Calculated properties

With r²SCAN+rVV10, we obtain for CsSb₂S₄ (P1̄) a m_e* at 15° from a of 0.25 m₀, an effective mass of electrons at an angle of 7° to [011] of 1.3 m₀ and an effective mass of electrons at an angle of 20° to [11̄1] of 2.4 m₀.